Simulation summary

## NiCu3 [C2/m], neutral Cu vacancy (site 3 of 3), 32-atom cell
SCAN+rVV10 results
electronic density of states near the Fermi level (within about 0.4 eV): 0.542 states/eV per atom

## cubic RuSe₂, V_Ru (q = 0) center, supercell of 24 atoms, under selenium-rich conditions
r2SCAN meta-GGA results
defect formation energy: 1.25 eV

## Nb-Au compound NbAu₂ [P6/mmm], Pb_Nb center, 1 out of 9
r2SCAN meta-GGA results
remark: doubtful
substitution energy E_sub: 1.81 eV

## BaPdN (barium palladium nitride) [P4₂/mmc], Hᵢ (q = 0) center, vs. pure elements, 24 atoms/cell
DFT-LDA results
remark: doubtful: it includes the strain energy of another functional's geometry
defect formation energy: -0.09 eV